NdScSb (space group I4/mmm) by r²SCAN → bulk modulus 70 GPa